Computed values

## Li<sub>3</sub>Ag<sub>2</sub>O<sub>4</sub> (lithium silver oxide) in C2/m
DFT-PBEsol results
average distance from Ag to its 4 nearest neighbors: 2.069 Å

## TiWNi<sub>2</sub>Si<sub>2</sub> (titanium tungsten nickel silicide) in P2<sub>1</sub>/m
HISS results
density of states N(E) averaged over approximately E<sub>F</sub> ± 0.4 eV: 0.366 states/eV per atom

## CaLaCo<sub>4</sub>P<sub>4</sub> (calcium lanthanum cobalt phosphide) in P4/mmm, neutral vacancy on the Ca sublattice (VCa), 40-atom cell, from the pure elements
DFT-r2SCAN results
energy of formation: 3.35 eV

## BaPd<sub>2</sub>GaSb (barium palladium gallium antimonide) in P4/nmm
DFT (LDA) results
density of states N(E) averaged over approximately E<sub>F</sub> ± 0.2 eV: 0.616 states/eV per atom